Computed values

DFT (PBEsol) predicts that HfZrGe (space group P-62m) has a density of states within about 0.4 eV of the Fermi level of 0.657 states/eV per atom.